Computed values

compound; symmetry; case; theory; remark; result
LaRhP; I41md; -; PET-OMat-S (machine-learned potential); without LO-TO splitting; highest phonon wavenumber at q = 0 (without LO–TO splitting) 313 cm⁻¹
CN3Ti3V; R3m; -; optPBE-vdW; -; density of states N(E) averaged over approximately E_F ± 0.2 eV 0.426 states/eV per atom
indium gallium iodide (InGaI6); C2; on the lattice of InGaAt6; RS-DDH+SOC; -; calculated direct gap E_g,dir 2.551 eV
intermetallic VAl2; P6/mmm; -; DFT-HSE06; without LO-TO splitting; highest phonon wavenumber at q = 0 (without LO–TO splitting) 398 cm⁻¹
hafnium titanium nitride (Hf2Ti2N3); Imm2; -; DFT-PBEsol; -; bulk modulus B 236 GPa
Ti3InN; Pm-3m; -; MACE-MPA-0 (machine-learned potential); -; lowest optical phonon frequency at Γ (imaginary shown as negative) 131.9 cm⁻¹
intermetallic Hf3TiIr4; Imm2; -; DFT-r2SCAN; -; density of states N(E) averaged over approximately E_F ± 0.2 eV 0.591 states/eV per atom
PbCrF6; R-3; on the lattice of PbMoF6; DFT-r2SCAN; "doubtful: it relaxed to a cell whose proportions differ from the given one's by over 8%; without LO-TO splitting"; highest phonon wavenumber at q = 0 (without LO–TO splitting) 570 cm⁻¹
copper mercury gallium telluride (CuHgGaTe3); Cm; -; DFT-r2SCAN; -; formation energy from the elements -0.28 eV/atom
Ba2GaTaO6; Fm-3m; -; DFT-PBEsol; -; "Poisson's ratio (Voigt–Reuss–Hill average) 0.272; v_L (polycrystal) 6.039 km s⁻¹; polycrystalline transverse sound velocity 3.381 km s⁻¹; Debye temperature Θ_D from the average sound velocity 477.2 K"
Mg4Cl3FAt4; I-42m; -; r²SCAN+D3(BJ); -; lowest optical phonon frequency at Γ (imaginary shown as negative) -107.7 cm⁻¹
intermetallic LaSc2Ga2; I4/mmm; -; DFT-PBEsol; without LO-TO splitting; highest phonon wavenumber at q = 0 (without LO–TO splitting) 235 cm⁻¹
sodium cesium niobium oxide (Na2CsNbO4); I-42m; -; vdW-DF3-opt2; without LO-TO splitting; highest phonon wavenumber at q = 0 (without LO–TO splitting) 788 cm⁻¹
In3Ga2Al2N7; I-4m2; -; PET-OMAD-S (machine-learned potential); -; "C44 99.14 GPa; Poisson's ratio (Voigt–Reuss–Hill average) 0.303; calculated Vickers hardness (empirical relation) 11.06 GPa; v_L (polycrystal) 6.619 km s⁻¹; polycrystalline transverse sound velocity 3.518 km s⁻¹; Debye temperature Θ_D from the average sound velocity 501.0 K"
indium aluminum nitride (In5AlN6); P-4m2; -; DFT-r2SCAN; without LO-TO splitting; highest phonon wavenumber at q = 0 (without LO–TO splitting) 658 cm⁻¹
CrB-type scandium monosilicide; -; at 7.5 GPa; DFT-r2SCAN; -; "density of states N(E) averaged over approximately E_F ± 0.2 eV 0.461 states/eV per atom; Fermi-surface average of v_F 4.774 10⁵ m/s"